Computed values

According to DFT (r2SCAN), CdHg2S2Se in R3m (-2.25% biaxial strain in the (0001) plane) has a strain energy Es of 7.961 meV per atom and a direction-averaged in-plane stress σip (positive for tension) of -2.027 GPa. According to PET-OMat-S+D3(BJ) (machine-learned potential), Pt2S5SeTi in Cm (uniaxial strain ε = -0.75% along [100]) has a mean atomic volume of 18 Å3/atom. According to rMGGAC, Ba3V2O8 in R-3m (+1% uniaxial strain along [1-100]) has an absorption index k at 589 nm of 0.000. According to HSEsol, Al9N2Y3 in P-3m1 has an electronic DOS in a window of about ±0.4 eV centered on the Fermi energy of 0.358 states/eV per atom. At the DFT-PBEsol level, ordered Cs2PbCl2I0.5Br1.5 in Amm2 (remark: doubtful) shows an absorption index k at 193 nm of 0.886. According to OFR2, CCuS2Ta2 in P3m1 has a mean atomic volume of 14 Å3/atom. At the hybrid DFT (HSE06) level, O7Sb2Zn2 in C2/m (uniaxial strain ε = -1.2% along [001]) shows an electron effective mass of 0.30 mₑ. According to DFT (LDA), CoMnNiV in Pmmm has a mean atomic volume of 10 Å3/atom. At the DFT-PBEsol level, CGaTaTi in P-3m1 shows an electronic DOS in a window of about ±0.2 eV centered on the Fermi energy of 0.290 states/eV per atom. According to HSE06+D3, C3HBrTe3 in P21/c (at 4 GPa) has a mean atomic volume of 20 Å3/atom. According to DFT (r2SCAN), Al5Cu3NiRh in P4mm has a K0 of 156 GPa. At the hybrid DFT (HSE06) level, PbSiGe2 in Pmm2 (+0.75% biaxial strain in the (001) plane) shows a mean atomic volume of 26 Å3/atom. According to hybrid DFT (HSE06), Co2PdSi2 in P4/mbm (remark: doubtful: it includes the strain energy of another functional's geometry) has a formation energy per atom of -0.4 eV atom⁻¹. According to rVV10, C54H58Ge2 in P-1 has a density ρ of 1.343 g/cc, a ⟨dNN⟩ of 1.160 angstrom, a cell length a of 8.923 angstrom, a unit cell dimension b of 9.649 angstrom, a c-axis lattice parameter of 13.47 angstrom and a mean distance between the germanium site and the 4 closest atoms of 1.983 angstrom. According to rev-vdW-DF2, CH3SiNO in Pnma (+1% biaxial strain in the (001) plane) has a theoretical band gap Eg of 5.9 eV. According to hybrid DFT (HSE06), Pb3Cd2S5 in I4/mmm (+1.5% biaxial strain in the (100) plane) has a theoretical band gap Eg of 1.1 eV. At the G0W0+BSE level, HfO7SnSr3 in I4mm (at the lattice parameters of Ca3HfSnO7) shows an EB of the lowest-lying direct exciton of 0.631 eV, a lowest optically allowed excitonic transition energy of 5.392 eV and a 589 nm refractive index with excitonic contributions included of 2.014. At the rev-vdW-DF2 level, Cl6MnRh in C2 (uud spin arrangement) shows a maximum spin magnetic moment on a single atom of 3.649 μB and an energy difference ΔE with respect to the FM-initialised solution of 0.399 meV per Mn atom. At the LAK level, MgZnO2 in I-42d (+1.5% biaxial strain in the (001) plane) shows a harmonic average of the effective mass of holes over crystal directions of 1.139 mₑ. According to PBEsol+DMFT, Cr5NiTe8 in P2/m (-0.5% (001) biaxial strain) has a theoretical band gap Eg of 0.0 eV. At the DFT-PBEsol level, Co6Fe2NiSc3 in R-3m shows a mean atomic volume of 13 Å3/atom. At the AM05 level, rutile tin dioxide in P4_2/mnm (+3% (100) biaxial strain) shows a harmonic average of the effective mass of holes over crystal directions of 2.610 mₑ, a strain energy Es of 17.41 meV per atom and a direction-averaged in-plane stress σip (positive for tension) of 7.604 GPa. At the DFT (r2SCAN) level, ordered Cs0.25Rb0.25K0.5CaP in I4mm shows a harmonic average of the effective mass of holes over crystal directions of 0.975 mₑ. At the DFT-PBEsol level, ordered Mg0.2Zn0.8Se in I4/mmm shows a theoretical band gap Eg of 0.0 eV.